Computed values

* a Ga dangling bond (backed by three N) near the interface of SiO2 on the polar faces of GaN, 0.7 Å into the GaN from interface 1, the Ga face, (0001), of GaN against SiO2, total charge 0, reaction: among the atoms of Ga-H + HCl, a step that breaks Ga-H and O-H and forms Ga-Cl and H-H: r²SCAN+rVV10 (remark: one path at one site in one model; not checked against measurements) reaction energy ΔE<sub>r</sub> (E<sub>FS</sub> − E<sub>IS</sub>) -0.14 eV
* amorphous oxide of Ga and Zn in the atomic ratio 2:1, O atom (bonded to 2 Ga and 1 Zn; 3.11 Å from the defect) at an O vacancy with one H 4.1 Å away (charge -1; as H on metal; the missing O was bonded to 2 Ga and 1 Zn; the metals nearest to the vacant site are Zn at 1.3 Å, Ga at 1.4 Å, Ga at 2.5 Å, Ga at 3.3 Å and Ga at 3.7 Å): r2SCAN meta-GGA (remark: such values missed their lab check; a learned potential made the glass; metals trap two of the electrons; includes a lasting rearrangement of the glass) nuclear quadrupole coupling constant C_Q of ¹⁷O 5.43 MHz, EFG tensor asymmetry 0.51
* reaction Hf(CH3)2Cp2* → Hf(CH3)2(Cp)* + (Cp)* on Si-terminated HfSi(210) (axes b < c < a): RPBE//rev-vdW-DF2 (remark: this method puts whole depositions too far uphill) ΔE of reaction with adsorbates at infinite separation -0.48 eV
* beta-trisilicon tetranitride, H–vacancy defect pair (H<sub>i</sub>–V<sub>N</sub>), on the N site with 3 Si neighbours at a mean 1.73 Å, net spin 1 μB at charge +1 and 0 μB at charge 0, in a metastable form at charge +1: r2SCAN meta-GGA (remark: one charge is never the lowest (negative U); from an extrapolated curve; such values missed their lab check) reorganisation energy λ for q = +1, starting at the q = 0 equilibrium geometry 1.30 eV, HR factor, q = +1, starting at the q = 0 geometry 34